α-quartz SiO2(0001) with 9.7 geminal silanols per nm², etch step (*O)Si(OH)3 + H2O(g) + H2O(g) → *OH + H2O(g) + Si(OH)4(g) (H2O breaking the last Si-O back bond, with a second H2O as the proton's relay; once the site has reacted with 1 H2O), 1.44 nm² cell by HSE06-D3(BJ)//r2SCAN+rVV10 with a ωB97M-V cluster correction (remark: not checked against measurements) -> simultaneous adsorption energy of both reactant molecules (below zero when bound) -1.11 eV, ΔE_rxn with reactants and products at infinite separation 1.22 eV, energy of reaction from infinitely separated reactants to surface-bound products prior to desorption -0.94 eV
Si(111), with one H on each top Si atom, etch step (*Si)GeH2F + HF(g) + H2O(g) → *SiH + GeH2F2(g) + H2O(g) (HF breaking the last Ge-Si back bond, with H2O as the proton's relay), 1.15 nm² cell by rev-vdW-DF2//r2SCAN+rVV10 (remark: not checked against measurements) -> simultaneous adsorption energy of both reactant molecules (below zero when bound) -0.91 eV, ΔE_rxn with reactants and products at infinite separation -0.12 eV, energy of reaction from infinitely separated reactants to surface-bound products prior to desorption -0.54 eV, E(both gaseous products desorbed) − E(both adsorbed) 0.42 eV